[HSE06] tetragonal Mn₂FeAl [No. 123] (remark: doubtful: it relaxed to a cell whose proportions differ from the given one's by over 8%; without LO-TO splitting): highest optical phonon frequency at Γ = 299 cm⁻¹
[PBEsol] trigonal GaAlNP [No. 156], constrained to the GaAlNAs lattice (remark: without LO-TO splitting): highest optical phonon frequency at Γ = 657 cm⁻¹
[PET-OMat-S+D3(BJ) (machine-learned potential)] Al4P3Sb [Amm2] (remark: without LO-TO splitting): highest optical phonon frequency at Γ = 435 cm⁻¹
[rVV10] trigonal SnMn₂S₆ [No. 164] (remark: without LO-TO splitting): highest optical phonon frequency at Γ = 359 cm⁻¹